Calculated properties

Q: What does r2SCAN+rVV10 give for MgBe2S3 [Cc]?
A: The bulk elastic modulus is 81 GPa.

Q: What does r²SCAN give for NaMgH3 [Pnma]?
A: The bulk elastic modulus is 41 GPa.

Task: estimate the r²SCAN result for AuSbS2 [P2_1/c].
Answer: bulk elastic modulus 20 GPa

Q: What does r²SCAN give for Pt2Pd3Ba8 [C2/m]?
A: The bulk elastic modulus is 19 GPa.

Q: What does r2SCAN+rVV10 give for HfTb3S6 [P2_1/m]?
A: The bulk elastic modulus is 103 GPa.

Task: estimate the r²SCAN result for GaFe3Te2 [P6_3/mmc].
Answer: bulk elastic modulus 33 GPa

Task: estimate the r²SCAN result for CoAsTe [P2_13].
Answer: bulk elastic modulus 114 GPa

Q: What does r2SCAN+rVV10 give for DyMg2S3 [P-3m1]?
A: The bulk elastic modulus is 88 GPa.

Task: estimate the r2SCAN+rVV10 result for PaOs3B [Pm-3m].
Answer: bulk elastic modulus 294 GPa

Task: estimate the r2SCAN+rVV10 result for NaCl-type ZrAs.
Answer: bulk elastic modulus 129 GPa

Q: What does r2SCAN+rVV10 give for α-NaFeO2-type BiKS2?
A: The bulk elastic modulus is 45 GPa.

Q: What does GGA-PBEsol give for Hf2Mg3N4 [R-3m]?
A: The bulk elastic modulus is 144 GPa.